Computed values

| compound | space group | functional | remark | result | observed |
|---|---|---|---|---|---|
| CaAg2TiF8 | P2/m, #10 | r2SCAN meta-GGA | - | mean Bader effective charge Q_B of Ag 0.82 e; mean Bader effective charge Q_B of Ca 1.70 e; mean Bader effective charge Q_B of Ti 2.53 e; mean Bader effective charge Q_B of F -0.73 e | - |
| Pd5AuAs | P4/mmm, #123 | r2SCAN meta-GGA | metallic, and in good metals electrons carry most of the heat | electronic thermal conductivity from the Wiedemann–Franz law at 300 K 86 W/m·K; Pugh's ductility index (B/G) 3.46; longitudinal sound velocity 4.38 km s⁻¹; transverse sound velocity 2.00 km s⁻¹; average speed of sound 2.25 km s⁻¹; Debye temperature (Θ_D) 266 K; minimum lattice thermal conductivity κ_min 0.73 W/m·K | - |
| SrSiAs2 | C2/c, #15 | r2SCAN+rVV10 | - | per-atom electron population of the occupied Si(3p) states 2.5; per-atom electron population of the occupied As(4s) states 1.6; VBM-referenced center of mass of the occupied As 4s partial DOS -10.38 eV; per-atom electron population of the occupied As(4p) states 4.1; VBM-referenced center of mass of the occupied As 4p partial DOS -2.34 eV | - |
| MoCr3Ga2C2 | P3m1, #156 | r2SCAN meta-GGA | - | per-atom electron population of the occupied Ga(4p) states 2.2; occupied Ga 4p band centre relative to E_F -3.43 eV; per-atom electron population of the occupied C(2p) states 3.3; occupied C 2p band centre relative to E_F -4.79 eV | - |
| Ba2HoCu3O6 | P4/mmm, #123 | r2SCAN+U | - | average volume of barium atoms by Bader partitioning 23.6 Å³; average volume of holmium atoms by Bader partitioning 12.3 Å³; average volume of copper atoms by Bader partitioning 13.7 Å³; average volume of oxygen atoms by Bader partitioning 12.5 Å³ | - |
| C10H18Cu3N4O16P4 | P-1, #2 | r2SCAN+rVV10 | - | average volume per atom 9.0 Å^3/atom | - |
| RhPu2N2 | I4/mmm, #139 | HSE06 hybrid DFT | - | calculated electronic band gap 0.00 eV | - |
| Ba2V3O8(OH) | P2_1/m, #11 | r2SCAN+U | - | 11 component of the elastic stiffness tensor in Voigt notation 132 GPa; 12 component of the elastic stiffness tensor in Voigt notation 63.1 GPa; 13 component of the elastic stiffness tensor in Voigt notation 44.0 GPa; 22 component of the elastic stiffness tensor in Voigt notation 115 GPa; 23 component of the elastic stiffness tensor in Voigt notation 58.7 GPa; 33 component of the elastic stiffness tensor in Voigt notation 167 GPa | - |
| Fr6I5Cl | C2/m, #12 | r2SCAN+rVV10 | - | per-atom electron population of the occupied I(5p) states 5.7; VBM-referenced center of mass of the occupied I 5p partial DOS -0.31 eV; per-atom electron population of the occupied Cl(3p) states 5.8; VBM-referenced center of mass of the occupied Cl 3p partial DOS -1.10 eV | - |
| Ba3ZnSi3 | Imm2, #44 | r2SCAN meta-GGA | - | reflectance dip wavelength 620 nm; reflectivity at the dip wavelength 37 % | - |
| C26H16N2S2 | P-1, #2 | r2SCAN+rVV10 | - | conduction-band effective mass 1.50 m_0 | - |
| Ti6NiIn2 | P-62m, #189 | r2SCAN meta-GGA | - | density of states at the Fermi energy 0.61 per eV per atom | - |
| Sc5Nb | Cmmm, #65 | r2SCAN meta-GGA | - | ρλ along the worst axis 26.4 ×10⁻¹⁶ Ω m²; spin polarization P of the electric current -1 % | - |
| Ce2NCl3 | Ibam, #72 | r2SCAN+U | - | rate of change of the band gap with pressure -14.5 meV/GPa; calculated dE_g/d ln V 0.69 eV; calculated V(∂E_g^dir/∂V) 0.65 eV; slope of ln(magnetic moment) vs. ln(volume) 0.04; bulk modulus (K) 47.7 GPa | - |
| AgZn5Ga4 | R-3m, #166 | r2SCAN meta-GGA | - | shear modulus μ 21.2 GPa; Young's modulus E 58.2 GPa; Poisson's ratio ν 0.37; ρ 7.41 g/cc; bulk modulus (K) 74.8 GPa; A^U 5.1 | - |
| Sb6O7(SO4)2 | Ccc2 | r2SCAN meta-GGA | - | electron density-of-states effective mass 1.3 m_0; N_c at 300 K 3.8e+19 cm^-3; energy offset of the second conduction band from the first 0.22 eV; hole effective mass 18 m_0; valence-band density-of-states effective mass 8.2 m_0; N_v at 300 K 5.9e+20 cm^-3 | - |
| ordered TiGa0.5Al2.5 | Pbam, #55 | r2SCAN meta-GGA | - | per-atom electron population of the occupied Al(3p) states 2.2; occupied Al 3p band centre relative to E_F -4.41 eV | - |
| LiCd2GaSe4 | I-4, #82 | r2SCAN+rVV10 | - | 11 component of the elastic stiffness tensor in Voigt notation 61.9 GPa; 12 component of the elastic stiffness tensor in Voigt notation 42.3 GPa; 13 component of the elastic stiffness tensor in Voigt notation 39.4 GPa; 33 component of the elastic stiffness tensor in Voigt notation 59.6 GPa; 44 component of the elastic stiffness tensor in Voigt notation 22.8 GPa; 66 component of the elastic stiffness tensor in Voigt notation 26.9 GPa | - |
| L10 AgAu | P4/mmm | r2SCAN meta-GGA | - | heat of formation -0.08 eV atom⁻¹ | Ag0.5Au0.5 (alloy, Fm-3m): formation enthalpy -0.95 kcal/mol (solid solution) |
| Ti2ZnIn | I4/mmm, #139 | r2SCAN meta-GGA | - | average interband ε₂ between 800 and 2500 nm 26 | - |
| Ca2ScAu2 | P4/mbm, #127 | r2SCAN meta-GGA | - | mean Bader effective charge Q_B of Ca 1.36 e; mean Bader effective charge Q_B of Sc 0.93 e; mean Bader effective charge Q_B of Au -1.82 e | - |
| Ba2RhPdIn6 | Immm, #71 | r2SCAN meta-GGA | - | Ba 5d projected DOS at the Fermi level (states/eV per Ba atom) 0.38; Rh 4d projected DOS at the Fermi level (states/eV per Rh atom) 0.41; Pd 4d projected DOS at the Fermi level (states/eV per Pd atom) 0.18; In 5s projected DOS at the Fermi level (states/eV per In atom) 0.047; In 5p projected DOS at the Fermi level (states/eV per In atom) 0.26 | - |
| Tl2PbSnCl6 | P2_1/c, #14 | r2SCAN+rVV10 | - | energy above the convex hull 42 meV per atom; cohesive energy per atom 3.18 eV atom⁻¹; ρ 5.21 g/cc; E_form (SOC) -1.194 eV atom⁻¹ | - |
| Nb4Mo3Cr | P4/mmm | r2SCAN meta-GGA | - | average volume of niobium atoms by Bader partitioning 15.3 Å³; average volume of molybdenum atoms by Bader partitioning 18.1 Å³; average volume of chromium atoms by Bader partitioning 14.6 Å³ | - |
| SmCoGe | Pnma, #62 | r2SCAN meta-GGA | - | average on-site plus induced spin moment μ_s per Co 1.23 μ_B | - |
| Hf4C2SbAs | P-6m2 | r2SCAN meta-GGA | - | intensity reflection coefficient at 450 nm 42 %; intensity reflection coefficient at 550 nm 50 %; intensity reflection coefficient at 633 nm 55 %; intensity reflection coefficient at 650 nm 55 % | - |
| Mg2Zr2Ag | I4/mmm | r2SCAN meta-GGA | - | ε″ (interband, 3 eV) 12; ε″ (interband, 5 eV) 5.9 | - |
| TiPdAgAl | F-43m, #216 | r2SCAN meta-GGA | - | 400–700 nm absorption cross section per volume of a sphere in water in the small-particle limit 14 μm²/μm³; 700–1350 nm absorption cross section per volume of a sphere in water in the small-particle limit 6.2 μm²/μm³ | - |
| Hf2AuGa3 | Cm | r2SCAN meta-GGA | - | Au–Ga nearest-neighbor distance 2.50 Å; Ga–Ga nearest-neighbor distance 2.50 Å; Hf–Ga nearest-neighbor distance 2.87 Å | - |
| Ba2InPbP | P21/m | r2SCAN+rVV10 | - | ε″ (interband, 3 eV) 8.2; ε″ (interband, 5 eV) 5.5 | - |
| Y2Ag3Sn | Fmmm, #69 | r2SCAN meta-GGA | - | Re(ε) at 633 nm -4.6; ε″(633 nm) 12 | - |
| LiIn2PaTe4 | P2/m, #10 | r2SCAN+rVV10 | - | per-atom electron population of the occupied Te(5s) states 1.7; occupied Te 5s band centre relative to E_F -11.12 eV; per-atom electron population of the occupied Te(5p) states 4.3; occupied Te 5p band centre relative to E_F -2.69 eV | - |